inverse spinel nickel ferrite in #74 / r²SCAN (remark: with HSE06's ε∞) / highest phonon at Γ with LO-TO splitting 704 cm⁻¹
YLF (YLF) / PBEsol, harmonic, on the crystal relaxed again in that / highest phonon at Γ with LO-TO splitting 570 cm⁻¹
zinc-blende ZnSe in #216 / r²SCAN / highest phonon at Γ with LO-TO splitting 250 cm⁻¹ / LO phonon at Γ 250 cm⁻¹ [measured: zone-centre LO phonon = 252 cm⁻¹]
zinc tungstate in #13 / RPBE (remark: it relaxed far from the starting structure) / highest phonon at Γ with LO-TO splitting 878 cm⁻¹
BiCu3S3 in #19 / r2SCAN+D4 / highest phonon at Γ with LO-TO splitting 356 cm⁻¹
tetragonal bismuth oxychloride in #129 / r2SCAN+rVV10 / highest phonon at Γ with LO-TO splitting 543 cm⁻¹
cubic boron nitride / GGA-PBEsol / highest phonon at Γ with LO-TO splitting 1278 cm⁻¹ / LO phonon at Γ 1278 cm⁻¹ [measured: zone-centre LO phonon = 1305 cm⁻¹ (cubic, polycrystal, Raman scattering)]
V2GeC MAX phase / vdW-DF2 (remark: the same as without the splitting, since it is a metal in vdW-DF2) / highest phonon at Γ with LO-TO splitting 606 cm⁻¹
zirconium silicon sulfide in #129 / PBE+D3 (remark: the same as without the splitting, since it is a metal in PBE+D3) / highest phonon at Γ with LO-TO splitting 366 cm⁻¹
Cr2O3 in R-3c / r2SCAN+U (remark: with HSE06's ε∞) / highest phonon at Γ with LO-TO splitting 748 cm⁻¹
Ta2AlC MAX phase / HSE06+D3 (remark: the same as without the splitting, since it is a metal in HSE06+D3) / highest phonon at Γ with LO-TO splitting 717 cm⁻¹
ZrSnS3 in #62 / PBE+D3 / highest phonon at Γ with LO-TO splitting 335 cm⁻¹
platinum diselenide in #164 / vdW-DF2 (remark: the same as without the splitting, since it is a metal in vdW-DF2) / highest phonon at Γ with LO-TO splitting 199 cm⁻¹
perovskite neodymium gallate / PBE0 / highest phonon at Γ with LO-TO splitting 700 cm⁻¹
Ti2AlC MAX phase in P63/mmc / r2SCAN, harmonic (remark: the same as without the splitting, since it is a metal in r²SCAN) / highest phonon at Γ with LO-TO splitting 650 cm⁻¹
TbMnO3 in Pnma / PBEsol+U, on the crystal relaxed again in that, with a U of 3.9 eV on Mn / highest phonon at Γ with LO-TO splitting 671 cm⁻¹